Simulation summary

Formula, Symmetry, System, Method, Result
Pd2Tl3, P-3m1, -, RPA@r2SCAN, formation energy from the elements -0.18 eV atom⁻¹
InGaAlSb2As, Cc, -, DFT-PBEsol, mean atomic volume 28.3 Å³/atom
HfZr3Pd8, Immm, -, DFT-r2SCAN, calculated density 10.56 g/cc; average nearest-neighbour interatomic distance 2.801 angstrom; unit cell dimension a 4.857 angstrom; cell parameter along the b axis 8.694 angstrom; c 9.709 angstrom; mean nearest-neighbour (NN) distance of hafnium for a coordination number of 10 2.827 angstrom
Ga4AlP3As2, R3m, -, PET-MAD-S 1.6 (machine-learned potential), "wavenumber of the lowest-lying optical phonon at the Brillouin zone centre (negative if imaginary) 48.06 cm^-1; lattice thermal conductivity at 300 K, averaged over x, y and z 28.62 W m⁻¹ K⁻¹; κph(300 K) perpendicular to the c axis 33.65 W m⁻¹ K⁻¹; lattice thermal conductivity in the c direction at 300 K 18.56 W m⁻¹ K⁻¹; Tr(κL)/3 at 300 K with zero isotopic mass variance 29.19 W m⁻¹ K⁻¹"
Ag2AlBSe4, I-4, -, DFT-r2SCAN, electron effective mass m* 0.16 m₀
Mo3WO8, Pm-3m, -, DFT-r2SCAN, maximum site-projected spin moment 1.408 μ_B
YCuMnGe2, I-4m2, -1.5% [110] uniaxial strain, DFT-PBEsol, magnetic moment per atom 0.61 Bohr magnetons per atom
Li2VI3F, Immm, -, HSEsol, mean atomic volume 25.7 Å³/atom